{"formula": "RbAgO", "sg": "P4/nmm", "case": "on the lattice of RbKO", "xc": "PBEsol+D3(BJ)", "calculated E_gap [eV]": 0.43}